PBEsol run on monoclinic PdCo2NiGe4 in Pm finished: formation energy = -0.4 eV/atom
PBEsol run on tetragonal CaO2 in I4/mmm finished: formation energy = -2.0 eV/atom [measured: formation enthalpy = -652.7 kJ/mol, or -2.255 eV/atom (C11, 298.15 K)]
rev-vdW-DF2 run on orthorhombic AgAuS in Ima2, P1 ordering, 50% unlike pairs finished: formation energy = 0.0 eV/atom
PBEsol run on orthorhombic CuS2F in C2221 finished: formation energy = -0.6 eV/atom
r2SCAN run on monoclinic Cs2PbGe2Te4 in C2/m finished: formation energy = -0.6 eV/atom
r2SCAN run on cubic DyCuPb in F-43m finished: formation energy = -0.4 eV/atom
MS1 run on monoclinic SnPb2STe2 in C2/m, C2/m ordering (remark: doubtful: it includes the strain energy of another functional's geometry) finished: formation energy = -0.3 eV/atom
vdW-DF-C09 run on SrCuSn in P63/mmc (remark: doubtful: it relaxed to a cell whose proportions differ from the given one's by over 8%) finished: formation energy = -0.4 eV/atom
PET-OMAD-S (machine-learned potential) run on rhombohedral BeHgZn2Te4 in R3m finished: formation energy = -0.3 eV/atom
r2SCAN run on cubic La2Zr2S7 in Fd-3m finished: formation energy = -2.1 eV/atom
PBEsol run on rhombohedral Mg2Zn2S3Se in R3m finished: formation energy = -1.1 eV/atom
HSE06 run on monoclinic Sr2Mg2SiSn in P21/m (remark: doubtful: it includes the strain energy of another functional's geometry) finished: formation energy = -0.5 eV/atom
r2SCAN run on rhombohedral Mg4Au3Pb in R-3m finished: formation energy = -0.4 eV/atom
MACE-MPA-0 (machine-learned potential) run on monoclinic Cd5BeS3Te3 in Cm finished: formation energy = -0.5 eV/atom
r2SCAN+rVV10 run on Sn2Pb2SeTe3 in P3m1 finished: formation energy = -0.2 eV/atom
r2SCAN run on monoclinic Nb4Co3Ni3Cu2 in Pm finished: formation energy = 0.0 eV/atom